Computed values

Within r2SCAN, TaSiSe2 (space group P6_3/mmc, No. 194) is found to have an electronic DOS in a window of about ±0.2 eV centered on the Fermi energy of 0.345 states/eV per atom, a G_VRH of 36.96 GPa, a Young's modulus (Voigt–Reuss–Hill average) of 94.38 GPa, an elastic stiffness c11 of 143.0 GPa, an elastic stiffness c12 of 37.46 GPa and an elastic stiffness c13 of 20.69 GPa.